First-principles data

Calculations on the reaction N-[C3H7Cl2Si]* + Hf(NMe2)4 → N-Hf(NMe2)3* + [C3H7Cl2Si]NMe2 (Hf(NMe2)4 = tetrakis(dimethylamido)hafnium) at a full inhibitor layer of trichloro(propyl)silane (bound by Si(nPr)Cl3 + H* → SiC3H7Cl2* + HCl; 2.6 per nm²) on non-crystalline Si₃N₄ with 4.3 surface NH₂ and 4.3 surface NH per square nanometer (surface cell area 1.16 nm², p = 10 Pa) with transition-state theory on ωB97M-V//r²SCAN+rVV10 (remark: not checked against measurements; from a constrained structure, not a true saddle; its edge-sharing tetrahedra may be unusually reactive; one patch of a glass that a learned potential made; the slab has a lower form; with estimated vibrations) yield a log10 of the rate constant from the adsorbed state in s⁻¹ at 250 °C of -44.7.
Calculations on the reaction aniline → C6H6N* + H* (by C-H scission) on bare (110) face of copper (surface cell area 1.08 nm², p = 10 Pa) with transition-state theory on optB88-vdW//r²SCAN+rVV10 (remark: r2SCAN+rVV10 missed its lab check on sticking probabilities; with estimated vibrations) yield a log10 of the rate constant from the adsorbed state in s⁻¹ at 250 °C of 1.2.